rev-vdW-DF2 run on α-cristobalite SiO2(101) surface with 4.9 single silanol groups per nm², band of the antisymmetric deformation of CH3 bonded to Hf (2 modes per cell) at the reacting site after the step O-H* + Hf(MeCp)2Me(OMe) → O-Hf(MeCp)2Me* + MeOH, 1.6 nm² cell (remark: such values missed their lab check in r2SCAN+rVV10; the product may have lower forms) finished: harmonic vibrational frequency (intensity-weighted average) = 1406 cm⁻¹